Computed values

formula; symmetry; functional; result
LaYV2O8; I-4m2; r2SCAN+SOC; "magnitude of the valence-band spin splitting 1 meV; CB spin splitting 0.00 meV"
YHI2; R3m; r2SCAN+SOC; "magnitude of the valence-band spin splitting 0.00 meV; CB spin splitting 20 meV"
CsBiCdBr6; P312; r2SCAN+SOC; "magnitude of the valence-band spin splitting 93 meV; CB spin splitting 270 meV"
Ac2TeSe2; P-3m1; r2SCAN+SOC; "magnitude of the valence-band spin splitting 0.00 meV; coefficient α of the SOC-induced valence-band spin splitting 0.00 eV Å; CB spin splitting 0.00 meV; conduction-band spin-splitting constant α 0.00 eV Å"